[DFT-r2SCAN] O vacancy capturing one H in amorphous In-Nb-O (In:Nb = 5:1) (remark: a learned potential made the glass; not checked against measurements): σ(ΔE) over sites per H for vacancy filling from H2(g), q_empty = 0, q_filled = +1, EF = E_CBM = 0.45 eV, σ(ΔE) over sites per H for vacancy filling from H2(g), q_empty = +2, q_filled = +1, EF = E_CBM = 0.19 eV